Simulation summary

| Formula | Symmetry | Functional | Lattice parameter along the a axis [Å] | b lattice parameter [Å] | Lattice constant c [Å] | Density [g/cm^3] | Mean NN distance [Å] | Average distance from W to its 12 nearest neighbors [Å] |
|---|---|---|---|---|---|---|---|---|
| WRh2 | Fmmm | r²SCAN | 3.896 | 3.897 | 11.40 | 14.95 | 2.685 | 2.709 |